r2SCAN meta-GGA gives hexagonal FeScGe in P-62m a density of 5.88 g/cm³, a decomposition energy ΔE_d (compound minus competing phases) of 21 meV atom⁻¹, a cohesive energy of 4.76 eV per atom and a total DOS at the Fermi energy of 0.25 per eV per atom. r²SCAN+rVV10 gives rhombohedral AgK in R-3m a density of 3.00 g/cm³, a decomposition energy ΔE_d (compound minus competing phases) of 98 meV atom⁻¹, a cohesive energy of 1.94 eV per atom and a total DOS at the Fermi energy of 0.34 per eV per atom. r2SCAN meta-GGA gives the (010) surface of CdZn4O5 in Cmc21 a specific surface energy of 1.04 J m⁻². HSE06 with spin-orbit coupling gives triclinic Ga2BaSiSe6 in P1 a difference between the direct and fundamental band gaps (HSE06+SOC) of 0.14 eV and a decrease in the HSE06 bandgap on including SOC of 0.08 eV. r²SCAN+rVV10 gives orthorhombic hafnium digermanide in Cmcm a density of 10.18 g/cm³, a decomposition energy ΔE_d (compound minus competing phases) of -35 meV atom⁻¹, a cohesive energy of 5.45 eV per atom and a total DOS at the Fermi energy of 0.26 per eV per atom. r2SCAN meta-GGA gives orthorhombic Cr5Si in Cmmm a theoretical E_g of 0.00 eV. r²SCAN+rVV10 predicts that the (10-12) surface of Sc3SnN2 in P63/mmc has an electron work function of 3.24 eV. r2SCAN meta-GGA predicts that monoclinic IrNiO4 in P2/c has a volume per atom of 9.9 Å³/atom. r2SCAN meta-GGA gives LuZr2N3 in P-3m1 a magnetic moment per atom of 0.00 Bohr magnetons per atom. r²SCAN+rVV10 predicts that ZnAl2Te4 in I-4 has a volume per atom of 30.6 Å³/atom. r²SCAN+rVV10 predicts that rhombohedral cadmium indium telluride in R-3m (spin-unpolarized) has a formation energy of -0.38 eV per atom. HSE06 hybrid DFT gives hexagonal Ta6Sr3Si4O26 in P-62m a magnetic moment per atom of 0.00 Bohr magnetons per atom. G₀W₀@r²SCAN predicts that tetragonal ordered Hg0.5Cd0.5Se in P-4m2 has a bandgap calculated with G0W0 of 0.57 eV. r2SCAN meta-GGA predicts that Ag4Hg3Sn2Se9 in P1 has a shallow-donor binding energy in the hydrogenic effective-mass approximation of 5.0 meV, an effective donor Bohr radius a_D of 80.9 Å and a static relative permittivity ε_r screening a point charge of 17.9. r²SCAN+rVV10 predicts that Cu(SCN)2 in P-1 has a density of 2.55 g/cm³, a decomposition energy ΔE_d (compound minus competing phases) of 341 meV atom⁻¹ and a cohesive energy of 4.81 eV per atom. Measurements on it find a density of 2.356 g/cm³. r²SCANh predicts that Ir2Ga in Pnma has a volume per atom of 14.0 Å³/atom.